With r²SCAN+D3, we obtain for SrBiO2Cl (Cmcm) an energy of formation of -2.29 eV/atom.